When L12 TiCo$_3$ is calculated with DFT-LDA, the mean density of states in a window of roughly ±0.2 eV centred on E$_F$ is 1.350 states/eV per atom, the average Fermi velocity is 2.428 10⁵ m/s and the maximum local spin moment is 0.000 μ_B.

We ran rev-vdW-DF2 on Ba2AuAg3Ge4 [P-4m2] (at 1.5 GPa) and found that its mean density of states in a window of roughly ±0.2 eV centred on E$_F$ is 0.494 states/eV per atom.

We ran HSE12s on tungsten dioxide [#141] and found that its mean density of states in a window of roughly ±0.2 eV centred on E$_F$ is 0.214 states/eV per atom.

We ran HSE06 hybrid DFT on NiInSn [#216] and found that its mean density of states in a window of roughly ±0.2 eV centred on E$_F$ is 0.264 states/eV per atom and its average Fermi velocity is 12.85 10⁵ m/s.